Simulation summary

r²SCAN run on tin(IV) selenide, 2D form (remark: without LO-TO splitting) finished: highest phonon wavenumber at q = 0 (without LO–TO splitting) = 262 1/cm
LDA run on MnCoTe (space group F-43m) (remark: without LO-TO splitting) finished: highest phonon wavenumber at q = 0 (without LO–TO splitting) = 257 1/cm
PBE run on lithium aluminum disulfide (space group P3m1) (remark: without LO-TO splitting) finished: highest phonon wavenumber at q = 0 (without LO–TO splitting) = 554 1/cm
revPBE run on B2 cobalt monoaluminide (space group Pm-3m), under an applied pressure of 20 GPa (remark: without LO-TO splitting) finished: highest phonon wavenumber at q = 0 (without LO–TO splitting) = 394 1/cm